DFT results

boron nitride (BN) (space group Fmm2), -1% uniaxial strain along [010]
functional: rev-vdW-DF2
a-axis length: 2.514 Å
length of lattice vector b: 6.531 Å
c-axis lattice parameter: 4.347 Å
crystallographic density Dx: 2.309 g cm⁻³
avg. NN distance rNN: 1.450 Å
shortest N–X distance (X in the first shell): 1.450 Å
lab value: unstrained BN (cubic, F-43m): density 3.48 g/cm³ (theoretical full density)

In2TeSe (space group R3m)
functional: r2SCAN+D3(BJ)
a-axis length: 4.174 Å
c-axis lattice parameter: 25.95 Å
crystallographic density Dx: 5.550 g cm⁻³
avg. NN distance rNN: 2.742 Å
shortest Se–X distance (X in the first shell): 2.686 Å
longest Se–X distance (X = first-shell neighbor): 2.686 Å

HfTaSi (space group Ima2)
functional: DFT-r2SCAN
a-axis length: 5.126 Å
length of lattice vector b: 6.335 Å
c-axis lattice parameter: 6.324 Å
crystallographic density Dx: 12.53 g cm⁻³
avg. NN distance rNN: 2.651 Å

Mg2ZnO3 (space group P-6m2), +1% biaxial strain in the (0001) plane
functional: DFT-r2SCAN
a-axis length: 3.510 Å
c-axis lattice parameter: 12.61 Å
crystallographic density Dx: 3.997 g cm⁻³
avg. NN distance rNN: 2.027 Å
shortest Mg–X distance (X in the first shell): 2.027 Å
longest Mg–X distance (X = first-shell neighbor): 2.111 Å

TaNbMn2Ru4 (space group R-3m), -2% biaxial strain in the (0001) plane
functional: DFT-PBE
a-axis length: 4.293 Å
c-axis lattice parameter: 21.81 Å
crystallographic density Dx: 11.28 g cm⁻³
avg. NN distance rNN: 2.639 Å
shortest Ru–X distance (X in the first shell): 2.637 Å
longest Ru–X distance (X = first-shell neighbor): 2.731 Å

SrMnCoAs2 (space group I-4m2), -0.8% biaxial strain in the (001) plane
functional: DFT-PBEsol
remark: doubtful
a-axis length: 3.862 Å
c-axis lattice parameter: 12.01 Å
crystallographic density Dx: 6.511 g cm⁻³
avg. NN distance rNN: 2.507 Å
shortest As–X distance (X in the first shell): 2.329 Å
longest As–X distance (X = first-shell neighbor): 2.329 Å

GaAlAsSb (space group P3m1), +2% biaxial strain in the (0001) plane
functional: DFT (LDA)
a-axis length: 4.198 Å
c-axis lattice parameter: 6.732 Å
crystallographic density Dx: 4.741 g cm⁻³
avg. NN distance rNN: 2.504 Å
shortest Ga–X distance (X in the first shell): 2.449 Å
longest Ga–X distance (X = first-shell neighbor): 2.596 Å

lanthanum diantimonide (LaSb2) (space group Cmcm), -1% biaxial strain in the (001) plane
functional: DFT-PBEsol
a-axis length: 4.427 Å
length of lattice vector b: 17.04 Å
c-axis lattice parameter: 4.466 Å
crystallographic density Dx: 7.540 g cm⁻³
avg. NN distance rNN: 3.158 Å
shortest La–X distance (X in the first shell): 3.218 Å